Ta single atom + 2 V_S (adjacent, both top layer) in free-standing 1H-MoS2 monolayer, saddle-point geometry for through-sheet diffusion; r2SCAN+rVV10; deformation energy of the sheet: 5.10 eV
3C-SiC (F-43m), Be on C's site, neutral, 2 unpaired electrons; PBEsol (remark: from a small supercell, whose images affect the defect strongly); distance from Be to Si (the nearest Si): 2.02 Å; stretching force constant between Be and Si (the nearest Si): 9.9 eV/Å²; distance from Be to Si (the 2nd nearest Si): 2.03 Å; stretching force constant between Be and Si (the 2nd nearest Si): 10.9 eV/Å²; distance from Be to Si (the 3rd to 4th nearest Si): 2.06 Å; stretching force constant between Be and Si (the 3rd to 4th nearest Si): 9.3 eV/Å²
Co + Pb system (two neutral atoms in free space), different orbitals for different spins, lowest state found; scalar-relativistic PBE0 (remark: unlike r2SCAN's); net number of unpaired spins (1.6 Å apart): 3
gas-phase dissociative ionization e⁻ + BMe(OEt) → BMe + OEt⁺ (rearranged) + 2 e⁻; r2SCAN-D4//ωB97X-D3(BJ) (remark: not checked against measurements); thermochemical threshold energy at 0 K: 11.29 eV
t-zirconia, interstitial Au (Au_i); HSE06 (remark: this charge state isn't settled); distance from the Au atom to its nearest neighbour, O (charge +4): 1.96 Å; distance from the Au atom to its nearest neighbour, O (charge +3): 1.96 Å; distance from the Au atom to its nearest neighbour, O (charge +1): 2.28 Å; distance from the Au atom to its nearest neighbour, O (charge -3): 2.31 Å
tetragonal (P42/nmc) Hf0.5Zr0.5O2 with Mn on 9.38% of the cation sites and compensating vacancies on 4.69% of the O sites, stress-free, one quasi-random Zr15Hf14Mn3O61 cell; r2SCAN+rVV10 (remark: this method missed its lab check; the tetragonal cell is distorted, and is tetragonal only on average; an electronic state is unsure); energy relative to the polar Pca21 phase: -28.0 meV per formula unit
hydroxylated (111) surface of MgO with a bridging OH coverage of 13.1 nm⁻², surface O atom (bonded to 2 H and 3 Mg; donating an H bond to Cl, donating 2 H bonds to O; 0.2 Å above the adsorbate-free surface's top heavy atom) beside reacted HCl (split into Cl (with no bond to the surface) and H (on O)), 1.09 nm⁻² coverage; PBEsol ΔSCF on r2SCAN+rVV10 geometries (remark: its lab check passed, but had no case like this; other products may be lower); core-level O 1s binding energy (from the vacuum level of the adsorbate-free surface, calibrated to one measured line): 535.94 eV; core-level O 1s binding-energy shift (relative to the substrate's own line): 3.58 eV
clean α-Al2O3(0001) surface, Ga atom (bonded to 3 C, and to O of the surface) of intact adsorbed GaEt3, 0.73 nm⁻² coverage; HSE06 ΔSCF on r2SCAN+rVV10 geometries (remark: its lab check passed, but had no case like this; its calibration, in a metal, may not carry over; at best metastable, as a reacted form is lower); core-level Ga 2p3/2 binding energy (from the vacuum level of the adsorbate-free surface, calibrated to one measured line): 1122.37 eV
β-Si3N4 (P63/m), Zn on Si's site, net spin 1 μB at charge +1 and 2 μB at charge 0; HISS (remark: the spin is unsure; a lower electronic state was found; from an extrapolated curve; such values missed their lab check); relaxation energy (charge +1, from the geometry of charge 0): 1.74 eV
Si–Ge bond oxidation reaction between Si(GeH3)(OH)2-GeH3 (cluster representation of SiGe) and the aqueous H2O2/NH3 system, 3 extra explicit H2O, preassociated etchant at 1 mol/L, multistep oxidation; LC-ωPBE-D3(BJ)/SMD//B3LYP-D4 (remark: this method missed its lab check; the change with temperature is unreliable; ωB97M-V's barriers for Ge and SiGe are far above those from measured etch rates); log10 of the Eyring rate per bond in s⁻¹ (80 °C, 1 mol/L of preassociated etchant): 1.9
delta-Ga3Ni5, in the setting with a < b; LAK (remark: not checked against measurements); product ρλ of resistivity and mean free path (constant mean free path, along a): 11.0 ×10⁻¹⁶ Ω m²; product ρλ of resistivity and mean free path (constant mean free path, along b): 17.5 ×10⁻¹⁶ Ω m²; product ρλ of resistivity and mean free path (constant mean free path, along c): 12.6 ×10⁻¹⁶ Ω m²; product ρλ of resistivity and mean free path (constant mean free path, averaged over directions): 13.2 ×10⁻¹⁶ Ω m²
interstitial F in amorphous InGaZnO4, at a site where it rests at charge -1 as a fluoride ion, with F bonded to In at 2.21 Å, In at 2.32 Å, Fermi level at the conduction band minimum, against ½F2; DD-PBE0 (remark: a learned potential made the glass; not checked against measurements; one site in one model); formation energy (charge -1): -3.42 eV